DFT results

compound & symmetry & theory & heat of formation [eV atom⁻¹] \\
\hline
B$_{6}$AsSb$_{5}$ & Cm, #8 & DFT (PBEsol) & 0.33 \\